Simulation summary

rev-vdW-DF2 gives monoclinic GePtSiV (space group Pm, monoclinic) (+3% biaxial (001) strain at constant perpendicular cell length) a density of states within about 0.2 eV of the Fermi level of 0.699 states/eV per atom, an energy relative to the unstrained cell of 26.51 meV/atom and a mean in-plane stress, positive in tension of 8.274 GPa.